## RuWO5 [Amm2, No. 38]
LDA results
density of states within about 0.2 eV of the Fermi level: 0.244 states/eV per atom

## YSc2N3 [P4/mmm, No. 123]
r²SCAN results
formation energy: -2.1 eV/atom

## ordered Sn0.5Ge0.25Si0.25 [Pmm2, No. 25], uniaxial strain ε = +0.5% along [001]
GFN1-xTB (tight binding) results
energy relative to the unstrained cell: 0.110 meV/atom
uniaxial stress, positive in tension: 0.200 GPa

## CuGeO2 [P4/nmm, No. 129], at 5 GPa
LDA results
volume: 13 Å³/atom